First-principles data

Formula & Symmetry & Theory & Remark & Energy advantage of parallel spin alignment over the best alternative arrangement [meV per magnetic atom] \\
\hline
triclinic copper metavanadate & P$\bar{1}$, triclinic & r2SCAN+U & the magnetic order is undecided & -0.4 \\